With r²SCAN+rVV10//rev-vdW-DF2, we obtain for the reaction Mo((CH3)3CN)2(N(CH3)2)2* → Mo(CH3C(CH2)(CH3)N)((CH3)3CN)(N(CH3)2)2* + H* on Mo(110) precovered with 2.3 (CH3)3CN per nm² (1.75 nm² cell) (remark: the same calculation in rev-vdW-DF2 missed its lab check on clean surfaces' barriers) an E_a from the adsorbed reactant of 0.60 eV, an energy of the activated complex relative to the reactant in the gas phase of -1.57 eV and a difference in gas-referenced transition-state energy between the covered and clean surfaces (covered − clean) of 2.90 eV.

Calculations on the reaction Ru(PhEt)* → Ru(cyclo[C(CHCH3)CHCHCHCHCH])* + H* on Ru(0001) (PhEt: ethylbenzene) with RPBE//rev-vdW-DF2 yield an E_a from the adsorbed reactant of 1.13 eV.

With optB88-vdW//rev-vdW-DF2, we obtain for CH3CH(CH3)OH* → CH3CH(CH2)OH* + H* on Rh(111) precovered with 9.9 CO/nm² (surface cell area 1.01 nm²) (remark: the same calculation in rev-vdW-DF2 missed its lab check on clean surfaces' barriers) an E_a from the adsorbed reactant of 1.08 eV and a difference in gas-referenced transition-state energy between the covered and clean surfaces (covered − clean) of 0.30 eV.

With r²SCAN+rVV10//rev-vdW-DF2, we obtain for the surface reaction AlH3(N(CH3)3)(ads) → AlH3(ads) + N(CH3)3(ads) on Ir(111) (remark: the same calculation in rev-vdW-DF2 missed its lab check; it probably has a faster way to split; only an estimate, as no saddle converged) an E_a from the adsorbed reactant of 2.00 eV and an energy of the activated complex relative to the reactant in the gas phase of -3.29 eV.